Simulation summary

At the DD-r2SCAN level, the N interstitial adjacent to the O interstitial in diamond cubic Si (total spin moment of 1 μB in the 0 charge state and 0 μB in the -1 charge state) (remark: one charge is never the lowest (negative U); such values missed their lab check) shows an emission width at 0 K (hole capture at charge -1) of 0.14 eV.

According to RPBE on r2SCAN geometries, an added Zr atom in a-Ta4N (optimized from starting points in the largest free-volume pockets, avg. over sites) (remark: the same calculation in r2SCAN missed its lab check; a learned potential made the glass; single hops understate the barrier to diffusion) has a barrier of the easiest single hop of 2.23 eV and a solution energy at the easiest hop's saddle (against bulk Zr) of 2.59 eV.

At the r2SCAN ΔSCF on r2SCAN+rVV10 geometries level, a surface Co atom (bonded to 9 Co, and to Cl of the adsorbate; 0.1 Å above the adsorbate-free surface's top heavy atom; one of 6 alike) beside intact adsorbed TiCl4 on pristine Co(0001) (1.19 nm⁻² coverage) (remark: its lab check passed, but had no case like this; about the mean of a spin-split line) shows a core-level Co 2p3/2 binding-energy shift (relative to the substrate's own line) of -0.20 eV, an initial-state part of the Co 2p3/2 shift (relative to the substrate's own line) of -0.17 eV and a final-state (screening) part of the Co 2p3/2 shift (relative to the substrate's own line) of -0.03 eV.

At the harmonic transition-state theory on RPBE//rev-vdW-DF2 level, the bond scission of adsorbed CH2CH(O)CCH that gives CHCCH(CH)O* and H* on rhodium (100) shows a log10 of the forward rate constant in s⁻¹ (200 °C) of 8.3, a log10 of the forward rate constant in s⁻¹ (300 °C) of 9.2, a log10 of the forward rate constant in s⁻¹ (400 °C) of 9.8 and a log10 of the backward rate constant in s⁻¹ (300 °C, per site at unit coverages) of 8.6.